DFT results

formula & symmetry & system & functional & V/N [Å^3/atom] \\
\hline
orthorhombic Zn$_{3}$MgCa$_{3}$ & Imm2 & - & HISS & 27.0 \\
monoclinic Al$_{4}$CdAs$_{2}$P$_{2}$S & Pm & (001)-plane biaxial strain: +1.5% & DFT-PBEsol & 22.6 \\
tetragonal NbVCrN$_{3}$ & I4mm & - & DFT (LDA) & 9.0 \\
Mn3N & P6322 & -0.8% biaxial strain in the (10-10) plane & DFT-PBEsol & 9.3 \\